{"formula": "CuZnGaSe3", "sg": "Cm", "case": "Cm order with 57% unlike pairs", "xc": "BEEF-vdW", "remark": "doubtful: it includes the strain energy of another functional's geometry", "configurational energy relative to the ordered Cm structure containing 71% unlike pairs [meV/atom]": 25.20}
{"formula": "InAlBSb₃", "sg": "Cm", "case": "ordered, space group Cm, 57% unlike pairs", "xc": "LDA", "configurational energy relative to the ordered Cm structure containing 71% unlike pairs [meV/atom]": 7.015}
{"formula": "BeCuGaSe₃", "sg": "Cc", "xc": "TM", "remark": "doubtful: it includes the strain energy of another functional's geometry", "configurational energy relative to the ordered Cm structure containing 71% unlike pairs [meV/atom]": -1.218}